Computed values

We ran BLYP on the WSi2C3(010) surface (Imm2) (4.8 Å thin film) and found that its density of states within about 0.2 eV of the Fermi level is 0.137 states/eV per atom.

When the (11-20) surface of La2CoCuO6 (R-3) (10.9 Å film) is calculated with BEEF-vdW, the density of states within about 0.2 eV of the Fermi level is 0.554 states/eV per atom, the spin polarisation near the Fermi level is -61.03 % and the largest spin moment on one atom is 1.897 μB.

We ran r2SCAN on the Fe2IrAl3(110) surface (P4/mmm) (8.2 Å thin film) and found that its density of states within about 0.2 eV of the Fermi level is 0.729 states/eV per atom, its spin polarisation near the Fermi level is -37.20 % and its largest spin moment on one atom is 2.528 μB.

When Au3Al2 (R-3m) is calculated with OFR2, the density of states within about 0.2 eV of the Fermi level is 0.322 states/eV per atom.

We ran HSE06 on a (001)-oriented film of Pd2Au4In3 (thickness: approx. 8 Å, indexing: ordered cell, substitution: Ga for outermost In) and found that its density of states within about 0.2 eV of the Fermi level is 0.260 states/eV per atom.

We ran HSE06 on the BaLa3(110) surface (P4/mmm) (10.5 Å thin film) and found that its density of states within about 0.2 eV of the Fermi level is 1.411 states/eV per atom.

We ran AM05 on the Hf2Ta2CN3(11-20) surface (P-3m1) (6.1 Å thin film) and found that its density of states within about 0.2 eV of the Fermi level is 0.450 states/eV per atom.

We ran optB88-vdW on the (010) surface of Y7Pd2Se2 (Imm2) (22.7 Å film) and found that its density of states within about 0.2 eV of the Fermi level is 1.046 states/eV per atom.

We ran r2SCAN on the Nb3V(110) surface (Fm-3m) (6.8 Å thin film) and found that its density of states within about 0.2 eV of the Fermi level is 1.381 states/eV per atom.

When the SrAg3Ga(100) surface (I4mm) (7.0 Å thin film) is calculated with MS-B86bl, the density of states within about 0.2 eV of the Fermi level is 0.540 states/eV per atom.

When the ScIrSn(10-10) surface (P-62m) (13.0 Å thin film) is calculated with PBEsol, the density of states within about 0.2 eV of the Fermi level is 0.586 states/eV per atom.

When the (010) surface of Ir2NiCu2Al5 (Amm2) (8.3 Å film) is calculated with HISS, the density of states within about 0.2 eV of the Fermi level is 0.278 states/eV per atom.